{"formula": "tetragonal Br2 K4 O1", "sg": "I4/mmm, no. 139", "xc": "PBEsol", "remark": "doubtful", "harmonic mean of the directional hole effective masses [mₑ]": 1.427}
{"formula": "orthorhombic O8 Si1 Sn1 Zr2", "sg": "Imm2, no. 44", "case": "on the lattice of Ge2SnSiO8", "xc": "r²SCAN", "harmonic mean of the directional hole effective masses [mₑ]": 1.543}
{"formula": "rhombohedral zinc selenide ZnSe", "sg": "R3m, no. 160", "xc": "SOGGA11", "harmonic mean of the directional hole effective masses [mₑ]": 0.310, "observed": "ZnSe (zincblende, F-43m): hole mass = 0.6 m_e"}
{"formula": "tetragonal strontium copper oxide SrCu₂O₂", "sg": "I4₁/amd, no. 141", "case": "+3% biaxial strain in the (100) plane", "xc": "r²SCAN", "harmonic mean of the directional hole effective masses [mₑ]": 0.806, "strain energy [meV atom⁻¹]": 12.75, "mean in-plane stress σ∥ (positive = tensile) [GPa]": 4.531}